| crystal | system | theory | remark | result |
|---|---|---|---|---|
| Si vacancy near the heterointerface of Si0.5Ge0.5 coherently grown on Si(001) | 7.7 Å into the Si0.5Ge0.5 from interface 1, at a site bonded to 2 Ge + 2 Si | HISS | one site in one model; the same calculation in HSE06 missed its lab check | thermodynamic charge transition level ε(0/-1) referenced to the Si0.5Ge0.5 valence band maximum 0.54 eV; thermodynamic charge transition level ε(-1/-2) referenced to the Si0.5Ge0.5 valence band maximum 0.96 eV |
| Si dangling bond (backed by one Ge, one O and one Si) with added O near the interface of HfO2/SiO2 on Si0.75Ge0.25(001) strained to Si | 0.6 Å into the Si0.75Ge0.25 from interface 1, the upper (001) face of Si0.75Ge0.25 against SiO2 | HSE06 | one site in one model; one charge is only metastable; a lower structure may be missing; the passivant also bonds to other atoms; this method missed its lab check | thermodynamic charge transition level ε(0/-1) referenced to the Si0.75Ge0.25 valence band maximum -0.36 eV |